Simulation summary

gas-phase DEA channel Al(GeH3)Cl2 + e⁻ → AlCl2⁻ + GeH3 by B2GP-PLYP-D3(BJ)//ωB97X-D3(BJ) (remark: not checked against measurements) -> thermochemical threshold energy at 0 K 0.72 eV
polar dissociation of an isolated LaO(OH) molecule to LaO⁺ and OH⁻ by electron impact by ωB97M-V//ωB97X-D3(BJ) (remark: not checked against measurements) -> thermochemical threshold energy at 0 K 8.20 eV
dissociative attachment of a free electron to AsH<sub>2</sub>(OH) (gas phase, products AsH(OH)⁻ and H) by PBE0-D3(BJ)//ωB97X-D3(BJ) (remark: not checked against measurements) -> thermochemical threshold energy at 0 K 1.95 eV
gas-phase dissociative electron attachment e⁻ + EtOH → CH2CH2OH⁻ + H, parent molecule: ethanol by B2GP-PLYP-D3(BJ)//ωB97X-D3(BJ) (remark: not checked against measurements) -> thermochemical threshold energy at 0 K 3.67 eV
the gas-phase dissociative electron attachment e⁻ + SnCl2(NMe2)2 → SnCl(NMe2)2⁻ + Cl by B2GP-PLYP-D3(BJ)//ωB97X-D3(BJ) (remark: not checked against measurements) -> thermochemical threshold energy at 0 K 0.92 eV
the gas-phase ion-pair formation e⁻ + SiCl3(NH2) → SiCl3⁺ + NH2⁻ + e⁻ by r²SCAN-D4//ωB97X-D3(BJ) (remark: not checked against measurements) -> thermochemical threshold energy at 0 K 11.81 eV
the gas-phase dissociative ionization e⁻ + CoBr(CO)2 → CoBr(CO) + CO⁺ + 2 e⁻ by B2GP-PLYP-D3(BJ)//ωB97X-D3(BJ) (remark: not checked against measurements) -> thermochemical threshold energy at 0 K 14.97 eV
the gas-phase dissociative ionization e⁻ + PH(NMe2) → PH⁺ + NMe2 + 2 e⁻ by ωB97M-V//ωB97X-D3(BJ) (remark: not checked against measurements) -> thermochemical threshold energy at 0 K 12.95 eV
the gas-phase dissociative ionization e⁻ + Ru(CO)3(NCMe) → Ru(CO)2(NCMe)⁺ + CO + 2 e⁻, NCMe: acetonitrile by PBE0-D3(BJ)//ωB97X-D3(BJ) (remark: not checked against measurements) -> thermochemical threshold energy at 0 K 8.13 eV
gas-phase ion-pair dissociation e⁻ + CCl<sub>2</sub>I<sub>2</sub> → CClI<sub>2</sub>⁺ + Cl⁻ + e⁻ by B2GP-PLYP-D3(BJ)//ωB97X-D3(BJ) (remark: not checked against measurements) -> thermochemical threshold energy at 0 K 6.80 eV
gas-phase ion-pair dissociation e⁻ + BF<sub>2</sub>Br → BFBr⁺ + F⁻ + e⁻ by PBE0-D3(BJ)//ωB97X-D3(BJ) (remark: not checked against measurements) -> thermochemical threshold energy at 0 K 11.57 eV
the gas-phase dissociative electron attachment e⁻ + HfCl2Br2 → HfCl2Br⁻ + Br by CCSD(T)//ωB97X-D3(BJ) (remark: not checked against measurements) -> thermochemical threshold energy at 0 K 3.04 eV
the gas-phase dissociative ionization e⁻ + InMe(NCO) → In(NCO) + CH3⁺ + 2 e⁻ by ωB97M-V//ωB97X-D3(BJ) (remark: not checked against measurements) -> thermochemical threshold energy at 0 K 10.39 eV
the gas-phase dissociative electron attachment e⁻ + LaCl2 → LaCl⁻ + Cl by r²SCAN-D4//ωB97X-D3(BJ) (remark: not checked against measurements) -> thermochemical threshold energy at 0 K 4.31 eV
the gas-phase ion-pair formation e⁻ + Ni(C2H4)(CO) → Ni(CO)⁻ + C2H4⁺ + e⁻ by ωB97M-V//ωB97X-D3(BJ) (remark: not checked against measurements) -> thermochemical threshold energy at 0 K 11.43 eV
gas-phase electron–CFI collision process yielding the CF⁺ fragment ion, a neutral I atom and 2 free electrons by PBE0-D3(BJ)//ωB97X-D3(BJ) -> thermochemical threshold energy at 0 K 11.42 eV
gas-phase dissociative ionization e⁻ + Ir(allyl)2 → Ir(allyl) + allyl⁺ + 2 e⁻ by ωB97M-V//ωB97X-D3(BJ) (remark: not checked against measurements) -> thermochemical threshold energy at 0 K 11.70 eV
gas-phase dissociative electron attachment e⁻ + SnCl(NMe2) → SnCl + NMe2⁻ by B2GP-PLYP-D3(BJ)//ωB97X-D3(BJ) (remark: not checked against measurements) -> thermochemical threshold energy at 0 K 2.40 eV
gas-phase electron–RuCl<sub>2</sub> collision process yielding the RuCl⁺ fragment ion, a neutral Cl atom and 2 free electrons by B2GP-PLYP-D3(BJ)//ωB97X-D3(BJ) (remark: not checked against measurements) -> thermochemical threshold energy at 0 K 12.09 eV
reaction Si(GeH<sub>3</sub>)F<sub>3</sub>(g) + e⁻ → SiF<sub>3</sub>⁺(g) + GeH<sub>3</sub>(g) + 2e⁻ by CCSD(T)//ωB97X-D3(BJ) (remark: not checked against measurements) -> thermochemical threshold energy at 0 K 12.50 eV
the gas-phase ion-pair formation e⁻ + OsS3 → OsS2⁺ + S⁻ + e⁻ by r²SCAN-D4//ωB97X-D3(BJ) (remark: not checked against measurements) -> thermochemical threshold energy at 0 K 11.54 eV
gas-phase dissociative electron attachment e⁻ + Sb(OMe) → Sb⁻ + OCH3 by CCSD(T)//ωB97X-D3(BJ) (remark: not checked against measurements) -> thermochemical threshold energy at 0 K 1.47 eV
gas-phase electron–C<sub>2</sub>F<sub>5</sub>I collision process yielding the C<sub>2</sub>F<sub>5</sub>⁺ fragment ion, a neutral I atom and 2 free electrons, parent molecule: pentafluoroiodoethane by r²SCAN-D4//ωB97X-D3(BJ) -> thermochemical threshold energy at 0 K 11.42 eV
gas-phase ion-pair formation e⁻ + RuCpCl(CO) → RuCl(CO)⁻ + Cp⁺ + e⁻ by ωB97M-V//ωB97X-D3(BJ) (remark: not checked against measurements) -> thermochemical threshold energy at 0 K 9.93 eV